Calculated properties

Q: What does DD-PBE0 on HSE06 geometries give for a complex of a N-on-B antisite defect and a vacancy on the B sublattice in hexagonal boron nitride (lattice parameters fixed at measured values, defect charge 0, total spin 1/2, approximate point group Cs)?
A: The net spin on all the B atoms is 0.02 electrons and the net spin on all the N atoms is 0.99 electrons.